Calculated properties

WCr₂Si₆ in I4/mmm | r²SCAN | density 6.86 g/cm³ | energy above competing phases 20 meV/atom | cohesive energy 5.03 eV/atom | states at Fermi level 0.06 per eV per atom
NbSeCl₃ in P2/c | PBE | density 3.02 g/cm³ | energy above competing phases -4 meV/atom | cohesive energy 3.96 eV/atom
CsRbScF₅ in Pmmm | r²SCAN | density 3.44 g/cm³ | cohesive energy 4.90 eV/atom
Mn2Rh4AlSn in P4/mmm | r²SCAN | density 9.61 g/cm³ | energy above competing phases -12 meV/atom | cohesive energy 5.12 eV/atom | states at Fermi level 0.15 per eV per atom
GdPd6Bi in Fm-3m | r²SCAN | density 12.08 g/cm³ | energy above competing phases 25 meV/atom | cohesive energy 4.38 eV/atom | states at Fermi level 0.35 per eV per atom
Ba₂AgO₂Cl in R3̄m | r²SCAN+rVV10 | density 4.87 g/cm³ | energy above competing phases 22 meV/atom | cohesive energy 4.72 eV/atom
ScVH₄ in I4₁/amd | r²SCAN | density 3.58 g/cm³ | energy above competing phases 29 meV/atom | cohesive energy 3.49 eV/atom | states at Fermi level 0.28 per eV per atom
2H-molybdenum ditelluride | r²SCAN+D4 | density 7.51 g/cm³ | energy above competing phases -79 meV/atom; vs experimental value: density = 7.7 g/cm³ (hexagonal, 298 K)
LiCr₂F₆ in C2/c | r²SCAN+U | density 3.74 g/cm³ | energy above competing phases -1 meV/atom
beryllium phosphide in I4̄2d | r²SCAN | density 2.25 g/cm³ | energy above competing phases -93 meV/atom | cohesive energy 3.97 eV/atom; vs experimental value: Be3P2 (cubic, anti-Mn2O3 type, Ia-3): density = 2.25 g/cm³ (298 K)
Sc2InCl5F2 in C2/m | r²SCAN+rVV10 | density 2.97 g/cm³ | energy above competing phases 21 meV/atom | cohesive energy 4.60 eV/atom
CsRb₄AgAu₄ in P4/mmm | r²SCAN | density 6.33 g/cm³ | cohesive energy 2.25 eV/atom | states at Fermi level 0.052 per eV per atom